{"compound": "SiH2N(CH3)2(ads) → N(CH3)2(ads) + SiH2(ads) on RhSi(011) with Si termination, MnP structure type, axes b < a < c", "method": "RPBE//rev-vdW-DF2", "remark": "not checked against measurements", "ΔE_rxn (species adsorbed separately) [eV]": 0.36}
{"compound": "the reaction CH3CH(C)NCHCNC(CH2)CH2* → CH3CH(C)NCHCNC(CH)CH2* + H* on Ni(111)", "method": "r²SCAN+rVV10//rev-vdW-DF2", "remark": "not checked against measurements", "ΔE_rxn (species adsorbed separately) [eV]": 0.61}
{"compound": "Si0.5Ge0.5(100)-(2×1), with one H on each dimer atom", "system": "etch step (*Ge)2SiH2 → the surface without it + SiH2(g) (SiH2 leaving; once the site has reacted with 1 H2), at the Si that starts bonded to H at 1.49, H at 1.49, Ge at 2.38 and Ge at 2.38 Å, whose 2.38 Å bond breaks, 1.22 nm² cell", "method": "r²SCAN+rVV10", "remark": "this method missed its lab check on desorption; one random arrangement of the alloy", "reaction energy for infinitely separated products [eV]": 4.42}
{"compound": "the reaction Me-amd* + CH3OH* → HMe-amd* + CH3O* on Ru(0001)", "system": "HMe-amd: N,N'-dimethylacetamidine, Me-amd: N,N'-dimethylacetamidinate", "method": "RPBE//rev-vdW-DF2", "remark": "not checked against measurements", "ΔE_rxn (species adsorbed separately) [eV]": -0.03}